We ran r2SCAN+rVV10 on r2SCAN geometries on cleavage through a sheet of Rh on Mo sites in the (100) plane of Mo [Im-3m] (2.52 Rh per nm² or 1 per 4 primitive cells of the plane, neutral cell, cut between atomic planes 1.58 Å apart) (remark: the same calculation in r2SCAN missed its lab check; r2SCAN probably overstates the clean faces' magnetism) and found that its change in the relaxed work of separation per Rh atom (its segregation energy from the crystal to the new surface, negative if it embrittles) is -1.89 eV and its relative change in the relaxed work of separation (from the pure crystal's) is -10.2 %.